Calculated properties

At the r2SCAN+rVV10 level, Ga2HfCl4F2 [C2/m] shows an electron mass (along b) of 0.99 m_e, an electron mass (at 4° from a) of 2.2 m_e and an electron mass (at 4° from the normal to the ab plane) of 6.1 m_e.